Simulation summary

low-cristobalite SiO<sub>2</sub>(101) carrying 4.9 single (Q³) SiOH groups per 100 Å², reaction O-AlMeCl* + H2O2 → O-AlCl(OMe)* + H2O (oxidant's insertion; following O-H* + AlMe2Cl → O-AlMeCl* + CH4; the grafted Al is bonded to one O and one OH of the surface), simulation cell of area 1.63 nm² / transition-state theory on RPBE//r²SCAN+rVV10 (remark: not checked against measurements; a higher saddle may lie on the way) / log10 of the rate constant of crossing the barrier in s⁻¹ (from the adsorbed state, 300 °C): 2.8 / log10 of the rate constant of crossing the barrier in s⁻¹ (from the adsorbed state, 400 °C): 4.4